Calculated properties

With DFT (r2SCAN), we obtain for YOs3O9 (P21/m) an effective hole mass 2° away from the [101] direction of 1.9 mₑ, a b-axis hole effective mass of 3.3 mₑ and an effective hole mass 23° away from the [10−1] direction of 34 mₑ.

With r²SCAN+U, we obtain for RbMgMoF6 (Imma) a b-axis hole effective mass of 1.5 mₑ, a mh* (∥ c) of 37 mₑ and a hole mass along the a-axis of 43 mₑ.

Calculations on GaVO4 (Pnc2) with DFT (r2SCAN) yield a hole mass along the a-axis of 2.7 mₑ, a mh* (∥ c) of 3.5 mₑ and a b-axis hole effective mass of 7.1 mₑ.

Calculations on PtSeS (R-3m) with r²SCAN+rVV10 yield an effective mass of holes in the a–b plane of 1.2 mₑ and a mh* (∥ c) of 0.91 mₑ.

Calculations on As2O3 (P21) with r²SCAN+rVV10 yield an effective hole mass 15° away from the [10−1] direction of 1.2 mₑ, a b-axis hole effective mass of 1.4 mₑ and an effective hole mass 11° away from the [101] direction of 3.0 mₑ.

Calculations on DySCl (P21/c) with DFT (r2SCAN) yield a mh* (∥ c) of 0.34 mₑ and a b-axis hole effective mass of 3.2 mₑ.

With DFT (r2SCAN), we obtain for ZnSnP2O7 (P-1) an effective hole mass 10° away from the [10−1] direction of 1.2 mₑ, an effective hole mass 4° away from the [1−11] direction of 1.9 mₑ and a hole mass mh at 19° off the b-axis of 2.8 mₑ.

Calculations on LiAc3Co2O9 (P-3m1) with r²SCAN+U yield an effective mass of holes in the a–b plane of 2.9 mₑ and a mh* (∥ c) of 5.3 mₑ.

Calculations on C8H10CuNS (R3) with r²SCAN+rVV10 yield a mh* (∥ c) of 3.5 mₑ.

Calculations on Rb2LiCrBr6 (P-3m1) with r²SCAN+U+rVV10 yield an effective mass of holes in the a–b plane of 1.1 mₑ and a mh* (∥ c) of 2.3 mₑ.

Calculations on Ca7VN6 (Pbcn) with DFT (r2SCAN) yield a mh* (∥ c) of 3.4 mₑ and a hole mass along the a-axis of 4.6 mₑ.

With r²SCAN+U, we obtain for SrCoOsO6 (P312) an effective mass of holes in the a–b plane of 14 mₑ and a mh* (∥ c) of 13 mₑ.

With DFT (r2SCAN), we obtain for SrLaAuO3 (Cmcm) a mh* (∥ c) of 0.89 mₑ, a b-axis hole effective mass of 5.7 mₑ and a hole mass along the a-axis of 9.9 mₑ.

With r²SCAN+rVV10, we obtain for CsYP2Se4S3 (C2) a [101] hole mass of 1.0 mₑ, a b-axis hole effective mass of 2.3 mₑ and an effective hole mass 17° away from the [10−1] direction of 6.8 mₑ.

With r²SCAN+rVV10, we obtain for Cd3TeSe2 (Fdd2) a hole mass along the a-axis of 0.56 mₑ, a mh* (∥ c) of 0.74 mₑ and a b-axis hole effective mass of 1.0 mₑ.

Calculations on Sn2(SO4)F2·H2O (P21/c) with r²SCAN+rVV10 yield a valence-band hole effective mass at an angle of 21° to c of 2.9 mₑ, a b-axis hole effective mass of 3.3 mₑ and a hole effective mass mh* at 21° from the (100) normal of 5.3 mₑ.